Calculated properties

According to non-spin-polarized r2SCAN+rVV10//rev-vdW-DF2, CH2CHO* dissociation to CH2CO* + H* at the (0001) surface of ruthenium (remark: the same calculation in rev-vdW-DF2 missed its lab check; these minima needn't be the lowest) has a forward barrier from the local minimum just before the transition state of 0.162 eV and a reverse barrier from the local minimum just after the transition state of 0.559 eV. According to non-spin-polarized r2SCAN+rVV10//rev-vdW-DF2, the reaction cyclo[CH2CH2CH2CH2CH2CH]* → cyclo[CH2CH2CH2CH2CHCH]* + H* on Mo(321) (remark: the same calculation in rev-vdW-DF2 missed its lab check; these minima needn't be the lowest) has a forward barrier from the local minimum just before the transition state of 0.125 eV and a reverse barrier from the local minimum just after the transition state of 0.235 eV. According to non-spin-polarized r2SCAN+rVV10//rev-vdW-DF2, the reaction RhO(EtCp)* → Rh(EtCp)* + O* on Rh(211) (remark: the same calculation in rev-vdW-DF2 missed its lab check; these minima needn't be the lowest) has a forward barrier from the local minimum just before the transition state of 0.080 eV and a reverse barrier from the local minimum just after the transition state of 0.141 eV. According to non-spin-polarized r2SCAN+rVV10//rev-vdW-DF2, the reaction Al(CH3)* → Al* + CH3* on IrAl(110) (remark: the same calculation in rev-vdW-DF2 missed its lab check; these minima needn't be the lowest) has a forward barrier from the local minimum just before the transition state of 1.884 eV and a reverse barrier from the local minimum just after the transition state of -0.023 eV. At the non-spin-polarized r2SCAN+rVV10//rev-vdW-DF2 level, the reaction Mo(NH)(OH)Cl2* → Mo(OH)Cl2* + NH* on β-Mo2N(001) (remark: the same calculation in rev-vdW-DF2 missed its lab check; these minima needn't be the lowest) shows a forward barrier from the local minimum just before the transition state of 1.438 eV and a reverse barrier from the local minimum just after the transition state of 1.048 eV. At the non-spin-polarized r2SCAN+rVV10//rev-vdW-DF2 in VASP level, the reaction SiI2OH* → SiI2* + OH* on CsCl-type RuSi(110) (remark: the same calculation in rev-vdW-DF2 missed its lab check; these minima needn't be the lowest) shows a forward barrier from the local minimum just before the transition state of 1.197 eV and a reverse barrier from the local minimum just after the transition state of 0.146 eV. According to non-spin-polarized r2SCAN+rVV10//rev-vdW-DF2, the reaction cyclo[C(CH2CH3)(SiH2)CHCHCHCH]* → (EtCp)* + SiH2* on IrSi(011) (remark: the same calculation in rev-vdW-DF2 missed its lab check; these minima needn't be the lowest) has a forward barrier from the local minimum just before the transition state of 1.046 eV and a reverse barrier from the local minimum just after the transition state of 0.804 eV. At the non-spin-polarized r2SCAN+rVV10//rev-vdW-DF2 in VASP level, CH2OH* dissociation to HCHO* + H* at the (111) surface of copper (remark: the same calculation in rev-vdW-DF2 missed its lab check; these minima needn't be the lowest) shows a forward barrier from the local minimum just before the transition state of 1.033 eV and a reverse barrier from the local minimum just after the transition state of 1.036 eV.